Simulation summary

compound; case; method; remark; result
amorphous indium gallium zinc oxide with an atomic ratio of In:Ga:Zn = 4:2:3; "O atom (bonded to 2 In and 1 Ga; to 2 In, 1 Ga and 1 Zn without the defect; 2.51 Å from the defect) at an O vacancy (charge +2; the missing O was bonded to 4 In; nearest metals In at 2.3 Å, In at 2.5 Å, In at 2.6 Å, Zn at 3.2 Å and In at 3.4 Å)"; HSE06 on r²SCAN geometries; "such values missed their lab check; a learned potential made the glass"; quadrupole coupling C_Q of ¹⁷O 5.28 MHz
amorphous In-Ga oxide (In:Ga = 1:2); "O atom (bonded to 3 In and 1 Ga; 3.72 Å from the defect) at an O vacancy holding one H (charge +1; as H on metal; the missing O was bonded to 3 Ga; nearest metals Ga at 1.9 Å, Ga at 2.3 Å, Ga at 2.7 Å, Ga at 2.9 Å and Ga at 2.9 Å)"; DFT-r2SCAN; "such values missed their lab check; a learned potential made the glass; the sign means little, as η is near 1"; "quadrupole coupling C_Q of ¹⁷O 1.77 MHz; field-gradient asymmetry η 0.95"